Q: What does r²SCAN+rVV10//rev-vdW-DF2 give for the reaction NiCl2* → NiCl* + Cl* on Si-terminated NiSi2(111) precovered with 7.8 H per nm² (1.15 nm² cell) (remark: this method puts whole depositions too far uphill; the layer rearranges into a higher form than its reference, and a lower one may exist; it may split as it lands; an adsorbed state may be short-lived)?
A: The reaction energy with each species adsorbed separately is -0.52 eV.

Task: estimate the RPBE//rev-vdW-DF2 result for the reaction Zr(MeCp)2* + H* → Zr(MeCp)* + MeCpH* on Al-terminated D023-ZrAl3(110) (MeCpH: 1-methylcyclopentadiene) (remark: this method puts whole depositions too far uphill).
Answer: reaction energy with each species adsorbed separately -0.45 eV

Q: What does HSE06-D3(BJ)//r²SCAN+rVV10 with a ωB97M-V cluster correction give for the etch step (*Si)SiI3 + HI(g) → *SiH + SiI4(g) (HI breaking the last Si-Si back bond; once the site has reacted with 2 HI) on Si(111), with one H on each top Si atom (1.15 nm² cell) (remark: not checked against measurements; may include the relief of strain in an etched pit; other bonds change too)?
A: The final-state energy relative to the separated reactants (products still adsorbed) is -1.01 eV.

Task: estimate the RPBE//r²SCAN+rVV10 result for the reaction O-H* + InMe2(dmp) → O-InMe2* + NMe2Pr (first ligand exchange; dmp = 3-dimethylaminopropyl) on hydroxylated cubic bixbyite In2O3(111) with 3.4 bridging OH groups per nm² (surface cell area 1.78 nm²) (remark: not checked against measurements).
Answer: overall reaction energy, from separated reactants to separated products -0.43 eV, energy change from the separated reactants to the separated products, at the energetically preferred site found -1.02 eV, reaction energy excluding product desorption (separated reactants to adsorbed products) -0.17 eV and E_des of the gaseous product -0.26 eV

Task: estimate the r²SCAN+rVV10//rev-vdW-DF2 result for the dissociation of adsorbed CH3CH2I into adsorbed CH3CHI and H on I-precovered Rh(111) (5.0 I atoms per nm²) (1.01 nm² surface supercell) (remark: not checked against measurements; the slab's lower magnetic state isn't used).
Answer: reaction energy with each species adsorbed separately 0.22 eV

Task: estimate the PBE0-D3(BJ) on r²SCAN+rVV10 geometries result for the reaction Al-O + HF → Al-F + H-O of one molecule with one Al-O bond in a-MgAl2O4 (single typical site, bond length 1.74 Å, target Al coordination: 4 O, leaving O coordination: 2 Al and 1 Mg, angles to the bond at O: 94°, 122°) (remark: the same calculation in r2SCAN+rVV10 missed its lab check on reaction energies; a learned potential made the glass; other bonds change too; the search is unsure in glasses with a metal; the molecule falls apart with no barrier; the attacked bond doesn't fully break; includes a lasting rearrangement of the glass).
Answer: energy of the product minus that of the free molecule plus the empty glass -0.24 eV

Task: estimate the rev-vdW-DF2 result for the dissociation step *C2H5 → *CH3 + *CH2 on the (110) facet of CoSi2 terminated by both Co and Si (remark: not checked against measurements).
Answer: reaction energy with each species adsorbed separately -0.23 eV

Q: What does rev-vdW-DF2 give for CH3OH(ads) → CH3O(ads) + H(ads) on Ir(111) at a CO precoverage of 7.8 nm⁻² (1.03 nm² surface supercell) (remark: not checked against measurements; the layer rearranges into a higher form than its reference, and a lower one may exist)?
A: The reaction energy with each species adsorbed separately is 0.19 eV.

Task: estimate the RPBE//rev-vdW-DF2 result for NH2* → NH* + H*, Al/Cu-terminated η2-CuAl(001), axes b < c < a (remark: not checked against measurements).
Answer: reaction energy with each species adsorbed separately 0.77 eV

Task: estimate the rev-vdW-DF2//r²SCAN+rVV10 result for the etch step (*Ge)GeCl3 + Cl(g) → *Ge• + GeCl4(g) (Cl• breaking the last Ge-Ge back bond; once the site has reacted with 2 HCl) on Ge(111), with one H on each top Ge atom (1.25 nm² cell) (remark: not checked against measurements; its electronic state is in doubt; without the halogen atom's spin-orbit coupling).
Answer: net reaction energy including product desorption, relative to the separated reactants -2.08 eV and E(adsorbed products) − E(separated reactants) -2.43 eV

Q: What does optB88-vdW//rev-vdW-DF2 give for *Hf(NH)Cl3 → *Hf(NH)Cl2 + *Cl on the Hf/N-terminated HfN(100) facet (remark: this method puts whole depositions too far uphill)?
A: The reaction energy with each species adsorbed separately is 0.73 eV.

Task: estimate the optB88-vdW//rev-vdW-DF2 result for the elementary reaction SiH4* → SiH3* + H* on the Si-terminated (111) surface of C54-phase TiSi2 at a preadsorbed I coverage of 6.6 nm⁻² (1.36 nm² surface supercell) (remark: not checked against measurements; the surface itself rearranges; an adsorbed state may be short-lived).
Answer: reaction energy with each species adsorbed separately 0.43 eV

Q: What does rev-vdW-DF2 give for dissociation of adsorbed SiCl2F into SiClF* and Cl* on Si-terminated Mo5Si3(110) (remark: not checked against measurements)?
A: The reaction energy with each species adsorbed separately is -0.71 eV.

Q: What does r²SCAN+rVV10//rev-vdW-DF2 give for MoOCl4* → MoOCl3* + Cl* on Mo(110) with 8.0 × 10¹⁴ Cl atoms/cm² present beforehand (1.12 nm² surface supercell) (remark: this method puts whole depositions too far uphill; the layer rearranges into a higher form than its reference, and a lower one may exist; an adsorbed state may be short-lived)?
A: The reaction energy with each species adsorbed separately is 0.00 eV.

Q: What does r²SCAN+rVV10//rev-vdW-DF2 give for the reaction Al(N(CH3)2)3* + RuCl4* → Al(N(CH3)2)3Cl* + RuCl3* on Al/Ru-terminated RuAl(110) (remark: this method puts whole depositions too far uphill; the slab's lower magnetic state isn't used)?
A: The reaction energy with each species adsorbed separately is 0.64 eV.

Task: estimate the rev-vdW-DF2//r²SCAN+rVV10 result for the etch step *TiF2 + *O + HF(g) + H2O(g) → *TiF2-F + *O-H + H2O(g), where F is shared with Ti (HF splitting its H-F bond over TiF2 and O, with H2O as the proton's relay) on fluorinated anatase TiO2(101), with 5.2 terminal F and 5.2 bridging F per nm² (surface unit cell of 1.16 nm²) (remark: not checked against measurements; the product is barely a minimum).
Answer: E(adsorbed products) − E(separated reactants) -0.04 eV and desorption energy (E_des) of the gas-phase product 0.67 eV

Q: What does HSE06-D3(BJ)//r²SCAN+rVV10 with a ωB97M-V cluster correction give for the reaction PH2* → PH* + H* (decomposition of an adsorbed fragment; the group's H moves to a surface C atom that is bonded to its site) at two bonded surface atoms (C-PH2 and bare C) on otherwise H-covered diamond(110) (1.07 nm² cell) (remark: not checked against measurements)?
A: The reaction energy is -0.77 eV.

Q: What does optB88-vdW//rev-vdW-DF2 give for the reaction Al(acac)I* → AlI* + acac* on Al-terminated Ni2Al3(10-11) (acac: acetylacetonate) (remark: this method puts whole depositions too far uphill)?
A: The reaction energy with each species adsorbed separately is 0.26 eV.

Q: What does rev-vdW-DF2 give for the reaction H2* → 2 H* on Al-terminated γ-TiAl(110) precovered with 8.8 H per nm² (1.37 nm² cell) (remark: not checked against measurements)?
A: The reaction energy with each species adsorbed separately is -0.34 eV.

Task: estimate the HSE06-D3(BJ)//r²SCAN+rVV10 with a CCSD(T) cluster correction result for the etch step (*O)SiF3 + HF(g) + NH3(g) → *OH + NH3(g) + SiF4(g) (HF breaking the last Si-O back bond, with NH3 as the proton's relay) on SiO2(101) surface in the α-cristobalite phase with a silanol number of 4.9 OH/nm² (single silanols) (1.63 nm² supercell) (remark: not checked against measurements).
Answer: energy of the separated products relative to the separated reactants 0.10 eV, final-state energy relative to the separated reactants (products still adsorbed) -0.92 eV and E(both gaseous products desorbed) − E(both adsorbed) 1.02 eV

Task: estimate the RPBE//rev-vdW-DF2 result for the dissociation of adsorbed CH3OH into adsorbed CH3O and H on Cl-precovered Ru(0001) (5.9 Cl atoms per nm²) (1.02 nm² surface supercell) (remark: not checked against measurements).
Answer: reaction energy with each species adsorbed separately 0.27 eV

Task: estimate the PBE0-D3(BJ) on r²SCAN+rVV10 geometries result for the reaction Si-H + H2S → Si-SH + H2 of one molecule with one Si-H bond in a-SiC:H with 42 at.% H (modeled as Si40C44H60) (one representative 1.51 Å bond, attacked Si coordinated by 1 H and 3 C, leaving H by 1 Si) (remark: the same calculation in r2SCAN+rVV10 missed its lab check on reaction energies; the glass is a bond-switching model).
Answer: reaction energy E_rxn (w.r.t. the isolated molecule and bare glass, by-product outgassed, negative if downhill) 0.35 eV

Task: estimate the r²SCAN+rVV10 result for the etch step (*Sb)2(*SbF)GaF → the surface without it + GaF(g) (GaF leaving; once the site has reacted with 1 F2) on pristine GaSb(110) surface (surface unit cell of 1.58 nm²) (remark: not checked against measurements).
Answer: reaction energy to the separated products 1.88 eV and desorption energy (E_des) of the gas-phase product 0.99 eV

Q: What does r²SCAN+rVV10//rev-vdW-DF2 give for the reaction BF3* → BF2* + F* on Pt(111) (remark: not checked against measurements)?
A: The reaction energy with each species adsorbed separately is 1.15 eV.

Q: What does PBE0-D3(BJ) on r²SCAN+rVV10 geometries give for the reaction In-O + NH3 → In-NH2 + H-O of one molecule with one In-O bond in amorphous InGaZnO4 (at one 2.14 Å bond picked as typical, with the attacked In bonded to 6 O, and the leaving O to 1 Ga and 2 In at angles of 120° and 131° to the bond) (remark: the same calculation in r2SCAN+rVV10 missed its lab check on reaction energies; a learned potential made the glass; other bonds change too; the search is unsure in glasses with a metal)?
A: The energy of the product minus that of the free molecule plus the empty glass is 1.31 eV.

Task: estimate the r²SCAN+rVV10//rev-vdW-DF2 result for the reaction Si2H6* → 2 SiH3* on Si-terminated TaSi2(10-12) precovered with 9.2 Cl per nm² (1.53 nm² cell) (remark: not checked against measurements; the surface itself rearranges; the layer rearranges into a lower form than its reference; it may split as it lands; the layer rearranges into a higher form than its reference, and a lower one may exist; the layer has a lower arrangement that the search missed; may include a further rebuilding of the surface; the layer is metastable).
Answer: reaction energy with each species adsorbed separately 1.39 eV

Task: estimate the optB88-vdW//rev-vdW-DF2 result for the reaction SiHCl3* → SiCl3* + H* on Si-terminated tetragonal WSi2(112) precovered with 12.9 O per nm² (1.24 nm² cell) (remark: not checked against measurements; the surface itself rearranges; may include a further rebuilding of the surface).
Answer: reaction energy with each species adsorbed separately -0.32 eV

Task: estimate the RPBE//rev-vdW-DF2 result for the reaction CuCl* + H* → Cu* + HCl* on Al-terminated θ-CuAl2(001) precovered with 19.2 H per nm² (1.46 nm² cell) (remark: this method puts whole depositions too far uphill).
Answer: reaction energy with each species adsorbed separately 0.80 eV

Q: What does r²SCAN+rVV10 give for the etch step (*N)2SiF2 + HF(g) + HF(g) → (*N)SiF3 + *NH + HF(g) (HF breaking the Si-N back bond, with a second HF as the proton's relay; once the site has reacted with 1 HF) on NH2/NH-terminated a-Si3N4 (4.3 NH2 nm⁻², 4.3 NH nm⁻²) (reacting Si: initial d(Si-F) = 1.59, 1.60 Å, d(Si-N) = 1.71, 1.73 Å, 1.71 Å bond broken, 1.16 nm² supercell) (remark: not checked against measurements; its edge-sharing tetrahedra may be unusually reactive; one patch of a glass that a learned potential made; one site of one small amorphous model; the surface is metastable, as it has a lower form)?
A: The energy of the separated products relative to the separated reactants is -1.07 eV and the final-state energy relative to the separated reactants (products still adsorbed) is -1.59 eV.

Q: What does PBE0-D3(BJ) on r²SCAN+rVV10 geometries give for the reaction Ge-S + HCl → Ge-Cl + H-S of one molecule with one Ge-S bond in amorphous GeS2 (at one 2.27 Å bond picked as typical, with the attacked Ge bonded to 4 S, and the leaving S to 2 Ge at an angle of 82° to the bond) (remark: the same calculation in r2SCAN+rVV10 missed its lab check on reaction energies; a learned potential made the glass)?
A: The energy of the product minus that of the free molecule plus the empty glass is -0.09 eV.

Q: What does rev-vdW-DF2//r²SCAN+rVV10 give for the reaction CH3* + H* → CH4(g) (recombinative desorption) at two bonded surface atoms (Ga-CH3 and P-H) on otherwise bare GaAs(110) (surface cell area 1.35 nm²) (remark: not checked against measurements)?
A: The reaction energy to the separated products is 0.06 eV, the reaction energy, final state = products on the surface before desorption is -0.08 eV and the E_des of the gaseous product is 0.15 eV.

Task: estimate the PBE0-D3(BJ) on r²SCAN+rVV10 geometries result for the reaction Ga-O + H2 → Ga-H + H-O of one molecule with one Ga-O bond in a-Ga2O3 (single typical site: bond length 1.84 Å, Ga under attack with 5 O neighbors, departing O with 3 Ga neighbors and angles to the bond of 99° and 129°) (remark: the same calculation in r2SCAN+rVV10 missed its lab check on reaction energies; a learned potential made the glass; the search is unsure in glasses with a metal; reducing the cations instead may be far more favourable; the attacked bond doesn't fully break).
Answer: energy of the product minus that of the free molecule plus the empty glass 0.91 eV